DFT results

interstitial N near the interface of amorphous HfO2 on amorphous In3GaZn2O8, 0.6 Å into the amorphous In3GaZn2O8 from interface 2, bonded to 2 O at charge +3, bonded to 2 Hf + 1 In + 1 O at charge -1 by DFT-HSE06 (remark: one site in one model; the glass itself may hold the carrier; includes a wider rearrangement of the stack; not converged with the cell's size; this method missed its lab check) -> transition level above valence band of amorphous HfO2 (+2/+1) 1.92 eV, transition level below conduction band of amorphous HfO2 (+2/+1) 3.63 eV, transition level above valence band of amorphous In3GaZn2O8 (+1/0) 2.06 eV, transition level below conduction band of amorphous In3GaZn2O8 (+1/0) 0.21 eV, transition level above valence band of amorphous HfO2 (+1/0) 2.04 eV, transition level below conduction band of amorphous HfO2 (+1/0) 3.51 eV
V_O + NH complex near the a-HfO₂/a-SiO₂ interface, 0.3 Å into the amorphous HfO2 from interface 1 by TASK (remark: one site in one model; a metastable level in HSE06; the glass itself may hold the carrier; the same calculation in HSE06 missed its lab check) -> transition level above valence band of amorphous HfO2 (+2/+1) 0.31 eV, transition level above valence band of amorphous HfO2 (+1/0) 0.30 eV, transition level above valence band of amorphous HfO2 (0/-1) 5.01 eV
O_i near the a-HfO₂/a-Al₂O₃ interface, 0.1 Å into the amorphous Al2O3 from interface 2, bonded to 1 Al + 2 Hf + 1 O at charge 0, bonded to 1 Al + 2 Hf at charge -2 by DFT-HSE06 (remark: one site in one model; a metastable level; not converged with the cell's size; this method missed its lab check) -> transition level above valence band of amorphous HfO2 (0/-1) 1.98 eV, transition level below conduction band of amorphous HfO2 (0/-1) 3.58 eV, transition level above valence band of amorphous Al2O3 (0/-1) 1.74 eV, transition level below conduction band of amorphous Al2O3 (0/-1) 3.70 eV, transition level above valence band of amorphous HfO2 (-1/-2) 1.41 eV, transition level below conduction band of amorphous HfO2 (-1/-2) 4.14 eV
a P vacancy near the interface of HfO2 on In-terminated InP(001), 2.0 Å into the InP from interface 2, the lower cation-terminated (001) face of InP against HfO2, at a site bonded to 4 In by DFT-HSE06 (remark: one site in one model; one charge is only metastable; the defect moves or rebonds away from this site; includes a wider rearrangement of the stack; not converged with the cell's size; this method missed its lab check) -> transition level above valence band of amorphous HfO2 (-3/-4) 3.77 eV, transition level below conduction band of amorphous HfO2 (-3/-4) 1.79 eV